DFT results

LaYSiO5 [Pc]
functional: DFT (PBEsol)
K0: 109 GPa

Ru3RhAl4 [I4/mmm]
functional: PET-OMAD-S (machine-learned potential)
K0: 201 GPa

Au4SiGeO6 [P1]
functional: MACE-MPA-0 (machine-learned potential)
remark: doubtful: it relaxed to a cell whose proportions differ from the given one's by over 8%
K0: 61 GPa

LaYSbO2 [I4mm]
functional: MACE-MPA-0 (machine-learned potential)
K0: 75 GPa

Ba3CaMg [Cmcm]
functional: PET-MAD-S 1.6 (machine-learned potential)
K0: 10 GPa

Nb6SnPb [Pm-3]
functional: DFT (PBEsol)
K0: 173 GPa

MgCdHg4Zn2Te8 [Cm]
functional: PET-MAD-S 1.6 (machine-learned potential)
K0: 40 GPa

CsKPtTe2 [Imm2]
functional: HISS
K0: 24 GPa

Rb2ZrCl4Br2 [I4/m]
functional: PET-MAD-S 1.6+D3(BJ) (machine-learned potential)
K0: 15 GPa

Nb5Al [Cmmm]
functional: PET-MAD-S 1.6 (machine-learned potential)
K0: 143 GPa

YbPd3Pt2 [Cmmm]
functional: SevenNet-0 (machine-learned potential)
K0: 144 GPa

Ti8Si2C3N3 [P-3m1]
functional: MACE-MPA-0 (machine-learned potential)
K0: 212 GPa

ordered RuSi0.125Ge0.875 [R3]
functional: MACE-MPA-0 (machine-learned potential)
K0: 172 GPa

In2Al3GaSe6 [Cm]
functional: PET-OMAD-S+D3(BJ) (machine-learned potential)
K0: 32 GPa

PtAu5Ag4 [P4/mmm]
functional: PET-OMat-S (machine-learned potential)
K0: 121 GPa

RhPd4 [R-3m]
functional: PET-OMat-S (machine-learned potential)
K0: 168 GPa

CuIrIn4 [P4/mmm]
functional: r2SCAN meta-GGA
K0: 91 GPa

ordered KRhSe0.5S1.5 [Cm]
functional: HSE06 hybrid DFT
K0: 69 GPa

MgIn2P2 [P63/mmc]
functional: DFT (PBEsol)
K0: 62 GPa

Ba3In4Ge2 [C2/m]
functional: PET-OMat-S (machine-learned potential)
K0: 29 GPa

Y4Ge2N [I4/mmm]
functional: DFT (PBEsol)
K0: 89 GPa

MoWOsTe4 [P-1]
functional: PET-OMAD-S (machine-learned potential)
K0: 46 GPa

Ba3Pt7Ga2 [C2/m]
functional: DFT (PBEsol)
remark: doubtful: it relaxed to a cell whose proportions differ from the given one's by over 8%
K0: 122 GPa

NiPdAuZn [Pmmm]
functional: DFT (PBEsol)
K0: 178 GPa

TaNbWSi6 [Fmm2]
functional: MACE-MPA-0 (machine-learned potential)
K0: 233 GPa

BaMgCu2 [R-3m]
functional: SevenNet-l3i5 (machine-learned potential)
K0: 42 GPa

Ru2Co4Cu [P3m1]
functional: PET-OMat-S (machine-learned potential)
K0: 198 GPa

SrPdAg [Imma]
functional: HSE06 hybrid DFT
K0: 61 GPa

RuCd6 [Fm-3m]
functional: DFT (PBEsol)
K0: 90 GPa

Mo2Sb3 [C2/m]
functional: MACE-MPA-0 (machine-learned potential)
K0: 130 GPa

ordered NbMo0.75W0.25B [Cm]
functional: PET-MAD-S 1.6 (machine-learned potential)
K0: 215 GPa

W2MoSiC4 [P3m1]
functional: DFT (PBEsol)
K0: 245 GPa